Calculated properties

Q: What does r²SCAN give for substitutional Ta on the Sc site (next to 8 Ag) in intermetallic Sc<sub>5</sub>RhAg<sub>4</sub> (P4/mmm) (sublattice concentration 1/20)?
A: The substitution energy is 2.23 eV.